| compound | system | functional | remark | result |
|---|---|---|---|---|
| N transport along the coincidence interface of Cu(111) with SiO2(0001) (α-quartz, O-terminated) | matched at 4:1 surface cells, rotated by 0°, SiO2 strained by 2.8% and 2.8% | PBEsol | the same calculation in r2SCAN missed its lab check; an idealized interface; some host atoms leave their sites in the lowest form | migration barrier of the interstitial N (along [-101]) 0.53 eV; migration barrier of the interstitial N (along [1-21]) 0.53 eV |
| N diffusion along the coincidence interface of Mo(110) with β-Si3N4(0001) | matched at 15:2 surface cells, rotated by 19.5°, Si3N4 strained by 3.6% and 1.5% | RPBE | the same calculation in r2SCAN missed its lab check; an idealized interface | migration barrier of the interstitial N (along [-111]) 2.47 eV; migration barrier of the interstitial N (along [1-12]) 2.17 eV |
| N diffusion along the coincidence interface of Ru(0001) with O-terminated α-quartz SiO2(0001) | matched at 13:4 surface cells, rotated by 13.9°, SiO2 strained by -0.9% and -0.9% | RPBE | the same calculation in r2SCAN missed its lab check; an idealized interface; some host atoms leave their sites in the lowest form | migration barrier of the interstitial N (along [2-1-10]) 2.04 eV; migration barrier of the interstitial N (along [01-10]) 2.04 eV |
| N diffusion along the coincidence interface of Ir(111) with N-terminated WC-type TaN(0001) | matched at 16:13 surface cells, rotated by 13.9°, TaN strained by 2.7% and 2.7% | RPBE | the same calculation in r2SCAN missed its lab check; an idealized interface; some host atoms leave their sites in the lowest form | migration barrier of the interstitial N (along [-101]) 1.02 eV; migration barrier of the interstitial N (along [1-21]) 1.02 eV |